Computed values

| Compound | Symmetry | Method | Result |
|---|---|---|---|
| CrSb2F | I4/mmm | r2SCAN meta-GGA | heat of formation -0.49 eV/atom |
| CoNiSb | P4/nmm | r2SCAN meta-GGA | magnitude of e²qQ/h at the Co site 12.8 MHz; highest Co NQR frequency 2.74 MHz; V_zz at the Sb nucleus -7.97 ×10²¹ V/m²; EFG asymmetry parameter η at the Sb site 0.42; magnitude of e²qQ/h at the Sb site 105 MHz; highest Sb NQR frequency 30.4 MHz |
| Pa2MoO6 | I4/mmm | r2SCAN+SOC | valence-band spin splitting 0.00 meV; spin-splitting parameter α of the valence band 0.00 eV Å; conduction-electron spin splitting 0.00 meV; k-linear conduction-band spin-splitting coefficient 0.00 eV Å |
| TiNbMoAl | F-43m | r2SCAN meta-GGA | volume per atom 16.4 Å³/atom |